SiO₂(101) (α-cristobalite, single SiOH: 4.9 nm⁻²), O atom (in Cl2HHfO2; bonded to H, O and Hf) of the adsorbed product of the step O-HfCl3* + H2O2 → O-HfCl2(OOH)* + HCl (earlier: HfCl4 binds at O-H and loses Cl as HCl), surface coverage 0.61 nm⁻² by HSE06 ΔSCF on r2SCAN+rVV10 geometries (remark: not checked against measurements; the product may have lower forms; less sure, as electrons probably drifted into a level that the hole pulls down) -> O 1s XPS chemical shift vs. O bonded to both H and O in the free H₂O₂ molecule 0.06 eV
Hf₀.₅Zr₀.₅O₂ with the monoclinic P21/c structure, Y acceptors on 12.5% of the cation sublattice, O-site vacancies (3.12%) providing charge compensation, on a (001) polar-phase template at +2% epitaxial strain, in its own energetically favored orientation, one Hf₁₄Zr₁₄Y₄O₆₂ quasirandom configuration by DFT-LDA (remark: not checked against measurements) -> mean strain-clamped static permittivity, electronic plus ionic 18.0, static relative permittivity perpendicular to the film, strain fixed, long and twofold axes in-plane 20.1, mean high-frequency relative permittivity 4.96, lowest principal static dielectric constant at constant strain 15.7, intermediate principal value of the clamped static dielectric tensor 18.2, largest principal static εr at constant strain 20.1
MoSi₂ (I4/mmm), C11b phase, pure shear stress on the (013) plane in the [100] direction by r2SCAN meta-GGA -> initial shear modulus 210 GPa
the gas-phase dissociative electron attachment e⁻ + HNEtMe → NHEt + CH3⁻, parent molecule: ethylmethylamine by ωB97M-V//ωB97X-D3(BJ) (remark: not checked against measurements) -> thermodynamic threshold energy at 0 K 3.37 eV
the aqueous cleavage of the Si-N bond of Si(NH2)3-NHSiF3 (a cluster model of silicon nitride) by water (helped by H3PO4), 3 further explicit waters, etchant at 1 mol/L, associative path by r2SCAN-D4/SMD//B3LYP-D4 (remark: this method missed its lab check) -> Gibbs free energy of the reactant complex relative to the separated reactants at 25 °C -10.4 kJ mol⁻¹, G_rel of the 1st TS (forming Si–O bond, 25 °C, zero at separated reactants) 9.7 kJ mol⁻¹, relative free energy ΔG of the adduct IM1 at 25 °C (separated reactants taken as zero) -18.6 kJ mol⁻¹, relative Gibbs energy of the adduct INT2 (25 °C, separated reactants as zero) -21.6 kJ mol⁻¹, relative free energy ΔG of the adduct INT3 at 25 °C with the separated reactants as reference -53.9 kJ mol⁻¹, ΔG_IM4 relative to the sum of the isolated reactants (adduct, T = 25 °C) -14.4 kJ mol⁻¹
gas-phase abstraction Rh(acac)3 + H → Rh(CH3C(O)CHC(CH2)O)(acac)2 + H2, acac: acetylacetonate by ωB97X-D3(BJ) -> reacting C-H bond length in reactant 1 1.10 Å, MBO(C–H) for the reacting bond in the first reactant 0.96, Hirshfeld partial charge on the Rh atom of the first reactant 0.56 e, C Hirshfeld charge (reaction site, first reactant) -0.11 e
the gas-phase ligand exchange NbF5 + Al(N(CH3)2)3 → Nb(N(CH3)2)F4 + Al(N(CH3)2)2F by collision theory for hard spheres 5 Å across (remark: not checked against measurements; no saddle was found, and the real rate may be far lower; the pair may be trapped as a complex) -> log10 of the upper-bound bimolecular rate constant in cm³/(molecule·s) at 100 °C (high-pressure limit) -9.6, log10 of the upper-bound bimolecular rate constant in cm³/(molecule·s) at 200 °C (high-pressure limit) -9.6, log10 of the upper-bound bimolecular rate constant in cm³/(molecule·s) at 300 °C (high-pressure limit) -9.5, log10 of the upper-bound bimolecular rate constant in cm³/(molecule·s) at 400 °C (high-pressure limit) -9.5
NiSi (Pnma), randomly placed interstitial H atoms, 12.0 per 100 lattice sites by DFT (PBEsol) -> volumetric mass density 5.92 g/cm^3, volumetric strain with respect to the ideal crystal with an equal number of sites (error bar of at least 0.5 percentage points) 3.2 %
Si(100)-(2×1), with one H on each dimer atom, reaction Si-H* + SiMe3(NMe2) → Si-SiMe3* + HNMe2 (SiMe3(NMe2) = (dimethylamino)trimethylsilane), 1.18 nm² cell, gas at 10 Pa by transition-state theory on ωB97M-V//r2SCAN+rVV10 (remark: r2SCAN+rVV10 missed its lab check on sticking probabilities) -> Arrhenius activation energy referenced to the adsorbed state at 250 °C 1.45 eV, log10 of the rate constant from the adsorbed state in s⁻¹ at 250 °C -2.9, log10(k_rev/s⁻¹) at 250 °C 0.0, log10 of the reaction probability per surface collision at 250 °C -15.8
the reaction CH3NH* → CH3* + NH* on Si-terminated C49-TiSi2(021) (axes a < c < b) by r2SCAN+rVV10//rev-vdW-DF2 (remark: the same calculation in rev-vdW-DF2 missed its lab check) -> forward activation barrier from the adsorbed reactant 2.46 eV
the gas-phase dissociation SnH2(vinyl)⁻ → SnH(vinyl)⁻ + H by ωB97M-V//ωB97X-D3(BJ) (remark: not checked against measurements) -> 0 K dissociation energy 2.74 eV
tetragonal P42/nmc phase of HfO₂ with Y (12.5% of cation sites) and Ce (6.25% of cation sites), charge-balanced by vacancies on 3.12% of the O sublattice, σ = 0, single SQS configuration, Hf₂₆Y₄Ce₂O₆₂ by r2SCAN+rVV10 (remark: the tetragonal cell is distorted, and is tetragonal only on average) -> ECN(Y) 7.3, d_mean(Y), bond length 2.307 Å, ECN(Hf) 6.6, d_mean(Hf), bond length 2.135 Å, ECN(Ce) 7.7, d_mean(Ce), bond length 2.319 Å
CHCHCCCH adsorbed on Co/Si-terminated CoSi(100) by rev-vdW-DF2 (remark: this method missed its lab check) -> ΔEf [CH₄(g)/H₂(g) reference] 6.21 eV
initially bare Si0.5Ge0.5(100), with buckled dimers (p(2×2)), after adsorbing 16.3 F per nm², reaction F(g) → F(surface), 1.23 nm² supercell by rev-vdW-DF2//r2SCAN+rVV10 (remark: r2SCAN+rVV10 missed its lab check on metals; a rebuilt layer, which a real surface needn't reach; one random arrangement of the alloy) -> avg. reaction energy, zero to current coverage -5.28 eV
amorphous InGaZnO₄ generated with a cooling rate of 270 K/ps, In atom (with a share of the trapped electrons; neighbours O at 2.12, 2.15, 2.26 and 2.54 Å; nearest metal Zn at 2.72 Å; 1.92 Å from the defect) at an O vacancy (charge 0; the missing O was bonded to 2 In and 1 Zn; nearest metals Zn at 1.7 Å, In at 1.9 Å, In at 2.4 Å, Zn at 2.9 Å and Zn at 3.1 Å) by LAK ΔSCF on r2SCAN geometries (remark: not checked against measurements; a learned potential made the glass) -> ΔEB(In 3d) with respect to the pristine-film In average -0.45 eV
clean (0001) facet of Ru, reaction Si(OH)(OtBu)3 → Si(OH)(OtBu)2* + OtBu* (Si(OH)(OtBu)3 = tris(tert-butoxy)(hydroxy)silane), surface cell area 1.01 nm² by rev-vdW-DF2//r2SCAN+rVV10 (remark: r2SCAN+rVV10 missed its lab check on barriers; crowded by its periodic images) -> transition-state energy relative to the adsorbed state 0.48 eV, TS energy relative to separated reactants -0.91 eV